DFT results

WSe2, Se recoil, 2H polytype, bonded to 3 W, 150-atom cell at 0 K, at r2SCAN+rVV10's lattice, kicked along [-0.18 -0.82 1 0.12], 50° from pointing at a bonded neighbour, on a line that passes 0.8 Å from the W atom 4.1 Å ahead by r²SCAN molecular dynamics (remark: not checked against measurements; from the kinematics of one head-on collision with a free atom) → minimum H ion energy to give the threshold recoil (for any lasting damage) 986 eV, minimum He ion energy to give the threshold recoil (for any lasting damage) 267 eV, minimum B ion energy to give the threshold recoil (for any lasting damage) 116 eV, minimum F ion energy to give the threshold recoil (for any lasting damage) 78.5 eV, minimum Ar ion energy to give the threshold recoil (for any lasting damage) 55.0 eV, minimum As ion energy to give the threshold recoil (for any lasting damage) 49.1 eV
MoS2, Mo recoil, 2H polytype, bonded to 6 S, 150-atom cell at 0 K, at r2SCAN+rVV10's lattice, kicked about 3° off [10-10], 65° from pointing at a bonded neighbour, on a line that passes 1.4 Å from the Mo atom 2.8 Å ahead by r²SCAN molecular dynamics (remark: not checked against measurements; from the kinematics of one head-on collision with a free atom) → minimum H ion energy to give the threshold recoil (for any lasting damage) 1190 eV, minimum He ion energy to give the threshold recoil (for any lasting damage) 319 eV, minimum B ion energy to give the threshold recoil (for any lasting damage) 135 eV, minimum F ion energy to give the threshold recoil (for any lasting damage) 89.0 eV, minimum Ar ion energy to give the threshold recoil (for any lasting damage) 59.1 eV, minimum As ion energy to give the threshold recoil (for any lasting damage) 49.9 eV
InP (F-43m), In recoil, bonded to 4 P, 144-atom cell at 0 K, kicked about 3° off [111], 3° from pointing at a bonded neighbour, on a line that passes 0.1 Å from the P atom 2.5 Å ahead by r²SCAN molecular dynamics (remark: not checked against measurements; from the kinematics of one head-on collision with a free atom) → minimum H ion energy to give the threshold recoil (for any lasting damage) 330 eV, minimum He ion energy to give the threshold recoil (for any lasting damage) 87.6 eV, minimum B ion energy to give the threshold recoil (for any lasting damage) 36.2 eV, minimum F ion energy to give the threshold recoil (for any lasting damage) 23.4 eV, minimum Ar ion energy to give the threshold recoil (for any lasting damage) 14.9 eV, minimum As ion energy to give the threshold recoil (for any lasting damage) 11.9 eV
GaP (F-43m), P recoil, bonded to 4 Ga, 144-atom cell at 0 K, kicked about 3° off [110], 33° from pointing at a bonded neighbour, on a line that passes 0.2 Å from the P atom 3.9 Å ahead by r²SCAN molecular dynamics (remark: not checked against measurements; from the kinematics of one head-on collision with a free atom) → minimum H ion energy to give the threshold recoil (for any lasting damage) 123 eV, minimum He ion energy to give the threshold recoil (for any lasting damage) 37.0 eV, minimum B ion energy to give the threshold recoil (for any lasting damage) 19.6 eV, minimum F ion energy to give the threshold recoil (for any lasting damage) 15.9 eV, minimum Ar ion energy to give the threshold recoil (for any lasting damage) 15.2 eV, minimum As ion energy to give the threshold recoil (for any lasting damage) 18.1 eV